- amorphous SiO2 on β-Ga2O3(001), O atom (bonded to 2 Si at 1.61 to 1.62 Å with an angle of 136°; 6.1 Å into the amorphous SiO2 from the interface) in a stack: r2SCAN ΔSCF on HSE06 geometries (remark: atoms' shifts narrowly missed their lab check; one small model of the interface; includes this model's interface dipole) EB(O 1s) − mean EB(O 1s, β-Ga₂O₃ interior) 1.09 eV
- bare TiN(100) surface, surface Ti atom (bonded to 5 N, and to O of the adsorbate; 0.2 Å above the adsorbate-free surface's top heavy atom) beside the adsorbed product of the step H2O → OH* + H* (H2O dissociates at a bond to H), surface coverage 0.86 nm⁻²: r2SCAN ΔSCF on r2SCAN+rVV10 geometries (remark: its lab check passed, but had no case like this; the product may have lower forms) Ti 2p3/2 BE shift from the substrate signal 0.87 eV, ΔBE_initial(Ti 2p3/2) vs. substrate peak 0.70 eV, final-state component of the Ti 2p3/2 CLS (referenced to the substrate line) 0.17 eV
- amorphous Ga-Zn-O with Ga:Zn = 5:1, Ga atom (bonded to 4 O; 3.88 Å from the defect) at an O vacancy (charge +2; the missing O was bonded to 3 Ga; nearest metals Ga at 2.0 Å, Ga at 2.1 Å, Ga at 2.7 Å, Ga at 2.7 Å and Zn at 3.2 Å): DFT-r2SCAN (remark: not checked against measurements; a learned potential made the glass; without the cell's charged background, about 0.2 eV higher per unit of positive charge; with the core hole its sign may differ) Ga 1s BE shift (initial state only) vs. mean Ga BE of the defect-free film 0.32 eV, initial-state contribution to the Ga 1s binding energy shift, referenced to the same atom with no defect present 0.10 eV
- Sn_5/h-BN monolayer, minimum-energy configuration found, non-reacted with the surface: rev-vdW-DF2 (remark: the same calculation in r2SCAN+rVV10 missed its lab check; the program warned about an electronic state) E_bind per atom, free-atom reference (positive = stable) 2.58 eV
- interstitial H near the interface of amorphous Y2O3 on amorphous SiO2, 3.8 Å into the amorphous Y2O3 from interface 1, bonded to 1 O at charge +2, bonded to 3 Y at charge -1: HISS (remark: one site in one model; a metastable level in HSE06; includes a wider rearrangement of the stack; the H stays a proton, with its electrons on the stack's own atoms; not converged with the cell's size; the same calculation in HSE06 missed its lab check) thermodynamic transition level ε(+1/0) relative to the valence band maximum of amorphous Y₂O₃ 4.65 eV
- pristine tungsten (110) substrate, Br atom (bonded to 3 W of the surface; one of 2 alike) of reacted TiBr4 (split into Br2Ti (on W) and 2 × Br (on W)), surface coverage 0.88 nm⁻²: RPBE ΔSCF on r2SCAN+rVV10 geometries (remark: its lab check passed, but had no case like this; other products may be lower) EB(Br 3d5/2) (EF = 0, calibrated to one experimental line) 69.98 eV
- amorphous In-Ga-Zn oxide (In:Ga:Zn = 2:3:1), Ga atom (neighbours O at 1.84, 1.85 and 1.86 Å; H at 1.56 Å; nearest metal Ga at 3.13 Å; 1.56 Å from the defect) at an O vacancy holding two H (charge 0; as two H on metals; the missing O was bonded to 1 In and 2 Ga; nearest metals Ga at 2.0 Å, In at 2.1 Å, Ga at 2.5 Å, In at 3.0 Å and Ga at 3.4 Å): DFT-r2SCAN (remark: such values missed their lab check; a learned potential made the glass) nuclear quadrupole coupling constant C_Q of ⁷¹Ga 17.2 MHz, ηQ 0.87
- α-quartz GeO₂ [P3₁21], Pt diffusing interstitially, path: the lowest for long-range travel along one line, charge 0: DFT-r2SCAN (remark: a rival form or path lies close; not checked against measurements) migration energy Em at ΔV/V0 = -1.5% (hydrostatic) 0.721 eV, migration energy Em at ΔV/V0 = +1.5% (hydrostatic) 0.689 eV, migration barrier Em (ε_biaxial = -2%, (001) plane) 0.790 eV, migration barrier Em (ε_biaxial = +2%, (001) plane) 0.613 eV, minimum hopping barrier among orientations at ε = -1% under uniaxial stress σ ∥ [100] 0.718 eV, minimum hopping barrier among orientations at ε = +1% under uniaxial stress σ ∥ [100] 0.680 eV
- 4H-SiC [P6₃mc], Cl-Ga pair (ClC–GaSi), 4H polytype, charge -1, spin 1/2, on the hexagonal site of C and the hexagonal site of Si, about C1 symmetry, nucleus: Si with 3 C at 1.83 to 1.84 Å, 1 Cl at 2.45 Å and 3 Si at 2.63 to 2.64 Å, with the most spin: r2SCAN on HSE06 geometries net spin within the atom's Voronoi cell 0.304 electrons
- gas-phase insertion NbH3Cp2 + SiF2 → NbH2(SiHF2)Cp2: ωB97M-V//ωB97X-D3(BJ) Eckart-barrier tunneling enhancement factor at the highest saddle point at 100 °C 1, Eckart-barrier tunneling enhancement factor at the highest saddle point at 200 °C 1, Eckart-barrier tunneling enhancement factor at the highest saddle point at 300 °C 1, Eckart-barrier tunneling enhancement factor at the highest saddle point at 400 °C 1
- diffusion of the interstitial O along the (103)[010] symmetric tilt grain boundary in C11b WSi2: DFT-PBEsol (remark: not checked against measurements) energy of the defect at the boundary minus that of the same defect in bulk WSi₂ -1.29 eV
- ScAl [Pm-3m], In substitutional on Al (InAl): RPBE on r2SCAN geometries (remark: not checked against measurements) defect formation energy of dissolved In, chemical potentials fixed by bulk In and bulk Al 0.28 eV
- amorphous AlF₃, ligand transfer F* + B(CH3)3 → CH3* + BF(CH3)2, which hands CH3 to a top Al atom (originally bonded to 5 F), 1.39 nm² supercell: r2SCAN+rVV10 (remark: this method missed its lab check on barriers; a higher saddle may lie on the way; one site of one small amorphous model) ΔE‡ relative to the adsorbed state 1.02 eV, transition-state energy vs. reactants at infinite separation 0.38 eV, backward barrier from the adsorbed product state 0.47 eV, effective activation energy Ea,eff (largest uphill climb from any state to a later one, desorption included) 1.02 eV
- monoclinic Ga₂O₃, Rh substitutional on Ga (RhGa), charge +1, spin 1/2, on the Ga site with 6 O at a mean 2.00 Å, about Cs symmetry, nucleus: Ga with 4 O at 1.82 to 1.90 Å, 3.34 Å from the atom with the most spin: r2SCAN on HSE06 geometries (remark: the isotropic part lacks core polarization; in a test radical the isotropic part was over 25% off the all-electron value) isotropic hyperfine parameter a(⁶⁹Ga) 19.3 MHz, dipolar hyperfine coupling T(⁶⁹Ga) (A∥ = A_iso + 2T) 2.84 MHz
- Ti₂AlN [P6₃/mmc], vacancy-mediated migration of Sn, Al-site substitutional–vacancy pair, vacancy also on the Al site: RPBE on r2SCAN geometries (remark: the same calculation in r2SCAN missed its lab check) activation energy of diffusion at a fixed vacancy concentration 0.44 eV
- inward diffusive transport of fluorine at the aluminum termination of θ-CuAl₂(001), weakest-bound atom of a 9.6 atoms/nm² F adlayer (7 per supercell), from its preferred adsorption site to its preferred subsurface site in the top 2.15 Å, others still adsorbed: BEEF-vdW on rescaled rev-vdW-DF2 geometries (remark: not checked against measurements; the layer reconstructs the surface, and other reconstructions may be lower; a whole plane shifted sideways, so it may depend on the slab's size; the saddle leads to a state with a displaced host atom) overall energy barrier without zero-point correction 1.40 eV
- one Mo atom filling a single Ti vacancy 5.1 Å beneath the Si/Ti-terminated (210) facet of TiSi, axes b < c < a: BEEF-vdW on rescaled rev-vdW-DF2 geometries (remark: the same calculation in rev-vdW-DF2 missed its lab check on pure metals) substitution energy E_sub (Mo on the Ti site, elemental solid reference states) 0.85 eV
- baddeleyite-type HfO₂, Y-Zr pair (YHf–ZrHf), charge -1, atom: O with 1 Zr at 1.99 Å, 1 Hf at 2.08 Å and 1 Y at 2.17 Å, 2.0 Å from the defect: r2SCAN ΔSCF (remark: such values missed their lab check) O 1s core-level shift relative to the same site in the perfect crystal -0.55 eV, O 1s binding energy minus its site-averaged value in the defect-free lattice -0.80 eV, initial-state term of ΔEB(O 1s) (defective minus perfect crystal, same site) -0.52 eV, core-hole screening component of the oxygen 1s XPS chemical shift vs. the same crystallographic site in the defect-free crystal -0.03 eV
- amorphous In-Zn-O with In:Zn = 5:1, O atom (bonded to 3 In; 2.97 Å from the defect) at an O vacancy (charge 0; the missing O was bonded to 3 In; nearest metals In at 1.7 Å, In at 1.8 Å, In at 2.1 Å, In at 3.5 Å and In at 3.8 Å): DFT-r2SCAN (remark: such values missed their lab check; a learned potential made the glass; it may ionize in a larger cell) ¹⁷O quadrupolar coupling constant C_Q 5.49 MHz, ηQ 0.47
- RuO₂ [P4₂/mnm], rutile-type, [100] uniaxial tension, all other stress components relaxed: DFT-r2SCAN (remark: run without spin, though a magnetic state lies lower at the highest stress; past the first instability in r2SCAN) strain energy at 32.5% tensile strain 489.8 meV/atom
- 2H-WSe₂:V (P63/mmc, [V] = 6.7×10²⁰ cm⁻³, 4.17% of W sites), layered crystal in bulk form, neutral dopant superlattice, r2SCAN+rVV10 cell parameters of the undoped host, SOC excluded: r2SCAN on r2SCAN+rVV10 geometries (remark: not checked against measurements; the sampled k-points may miss some valleys) EV − EF 0.254 eV, CBM position above EF 1.341 eV
- amorphous In-Ga-Zn-O (In:Ga:Zn = 1:4:1), O atom (bonded to 2 In, 1 Ga and 1 Zn; 3.54 Å from the defect) at interstitial H (charge +1; as a hydroxyl; nearest metals Ga at 2.2 Å, Zn at 2.4 Å, Ga at 2.7 Å, In at 2.8 Å and In at 2.9 Å): LAK on r2SCAN geometries (remark: such values missed their lab check; a learned potential made the glass; the sign means little, as η is near 1) ¹⁷O quadrupolar coupling constant C_Q -2.41 MHz
- H interstitial in an amorphous In-Zn mixed oxide (In:Zn = 1:5 by moles of metal), site average: DFT-r2SCAN (remark: a learned potential made the glass; not checked against measurements; some of its traps are shallow in r2SCAN, and may ionise in a larger cell) formation energy difference ΔEf (OH adjacent to two trapped electrons − hydride, q = -1) -0.13 eV
- Ir(CH2CHCH2)(CO)3 adsorbed on Ir(111) precovered with 7.4 O per nm², 1.61 nm² cell: r2SCAN+rVV10//rev-vdW-DF2 (remark: the same calculation in rev-vdW-DF2 missed its lab check on clean surfaces; a ligand is bound by another atom than usual; an adsorbed state may be short-lived; a bond is so stretched that an adsorbate may be little more than its pieces; it may split as it lands) weakening of adsorption relative to the clean surface (positive if weaker) 1.34 eV
- Sc–N bond cleavage in Sc(OH)F(H₂O)-NHSc(OH)₂(H₂O) (a cluster model of ScN) by HF in aqueous solution, 1 M etchant, 3 more waters treated explicitly, bond from the metal to the incoming group forms first: ωB97M-V/SMD//B3LYP-D4 (remark: this method missed its lab check; the metal has fewer neighbors than in many solids, so may react far more easily than its film; the metal may hold too few waters; ωB97M-V's barriers on metals are below measured ones; forms with a further bridge, which can be much lower, were left out) effective activation Gibbs energy at 25 °C (maximum rise above the lowest preceding minimum, reactants included) 41.9 kJ/mol, decadic logarithm of the Eyring–Polanyi rate per bond in s⁻¹ at 25 °C with etchant at 1 mol dm⁻³ 5.4
- Al8SbAs7 [F-43m], Hf on Al's site, an ordered alloy, on the 16e site with 4 As neighbours at a mean 2.48 Å: DFT-r2SCAN Bader charge of the Hf atom in charge state +1 1.87 e
- F-covered anatase TiO₂(101) surface with 5.2 nm⁻² terminal and 5.2 nm⁻² bridging F, O atom (bonded to H and C; donating an H bond to F) of intact adsorbed HCOOH, surface coverage 0.86 nm⁻²: r2SCAN ΔSCF on r2SCAN+rVV10 geometries (remark: not checked against measurements) O 1s core-level shift (CLS) from the O with H and C as bonded neighbors in an isolated HCOOH molecule 0.16 eV, initial-state O 1s core-level shift vs. O bonded to H and C in gas-phase HCOOH 1.85 eV, final-state term of the O 1s core-level binding energy shift relative to the free HCOOH molecule, O bonded to H and C -1.69 eV
- C-type Y₂O₃, Cu substitutional on Y (CuY), at the Y site with 6 O neighbors (average distance 2.28 Å), spin moment 2 μB in the 0 charge state and 1 μB in the -1 charge state, with the 0 charge state in a metastable structure: HISS (remark: the host also self-traps holes; such barriers missed their lab check, and real ones can be far lower) Marcus activation energy for hole capture by the defect in charge state -1 0.03 eV
- titanium-doped ZrO₂ in the polar Pca2_1 phase, Ti on 12.5% of cation sites, (001) thin film, in-plane biaxial strain 0%, one Zr₂₈Ti₄O₆₄ quasirandom supercell, homogeneous ferroelectric switching along the polar/spacer layer-exchange path: DFT (LDA) (remark: the same calculation in r2SCAN+rVV10 missed its lab check; real films switch at far lower fields) intrinsic coercive field from max. dE/dP along the path, forward switching 9.5 MV/cm, intrinsic coercive field from max. dE/dP along the path, backward switching 8.5 MV/cm
- product complex of the gas-phase ligand exchange Rh(hfac)(CO)2 + SiH2Cl2 → RhCl(CO)2 + SiH2ClOC(CF3)(CHC(CF3)(O)), singlet; hfac: hexafluoroacetylacetonate: PBE0-D3(BJ)//ωB97X-D3(BJ) (remark: not checked against measurements) enthalpy relative to the separated reactants at 298 K 5.2 kJ/mol
- Rh(EtCp)(chd) adsorbed on Rh(111) precovered with 7.6 CO per nm², 1.57 nm² cell, chd: 1,3-cyclohexadiene: rev-vdW-DF2 adsorbate net charge from Bader charge analysis 0.63 e, adsorption-induced work function change -1.91 eV, highest unscaled harmonic adsorbate frequency ω_max 3128 cm⁻¹
- bare Ni(111), C atom (in C5MoO5; bonded to O and Mo, and to 3 Ni of the surface; one of 3 alike) of reacted Mo(CO)6 (split into C5MoO5 (on Ni) and CO (on Ni)), coverage 1.20 per nm²: PBEsol ΔSCF on r2SCAN+rVV10 geometries (remark: its lab check passed, but had no case like this; other products may be lower) EB(C 1s) (EF = 0, calibrated to one experimental line) 285.39 eV